Computed values

## Au2InAlS2Se2 (space group P1, triclinic)
MACE-MPA-0 (machine-learned potential) results
remark: without LO-TO splitting
top optical phonon: 380 cm⁻¹

## LiAgAl2Te4 (space group I-42m)
HSE06 results
calculated band gap: 2.0 eV

## ordered In0.25Al0.75N (space group Pm, monoclinic), (010)-plane biaxial strain: +2%, cell clamped out of plane
PBEsol results
calculated band gap: 1.8 eV

## Ti3Co2Cu (space group P4/mmm, tetragonal), biaxial ε_∥ = +3%, (001) plane
LDA results
net moment: 0.0 μB per atom

## CsLiO2Cl (space group Cm)
SOGGA results
energy of formation: -1.2 eV per atom

## BaMg2SeS2 (space group Immm), +3% uniaxial strain along [001]
HSE06 results
calculated smallest direct gap: 2.722 eV

## TaVSi2 (space group P2/m, monoclinic)
HSE06 results
density of states within about 0.2 eV of the Fermi level: 0.401 states/eV per atom
mean Fermi velocity: 7.229 10⁵ m/s

## Pb3Ge2Si (space group Imm2, orthorhombic)
PET-MAD-S 1.6 (machine-learned potential) results
energy of formation: 0.2 eV per atom

## Li2YRhO4 (space group P2/m, monoclinic), lattice parameters set to Li2ScRhO4 values
PBEsol results
lowest optical phonon at the zone centre (negative if imaginary): 126.3 cm⁻¹

## RbKAgAs (space group P21/m, monoclinic)
PBEsol results
calculated band gap: 1.2 eV

## RuTi2 (space group I4/mmm)
GAM results
energy of formation: -0.5 eV per atom

## AgAl2S3I (space group Cm)
r2SCAN+SOC results
remark: doubtful
hole mass (harmonic mean over directions): 0.993 m_e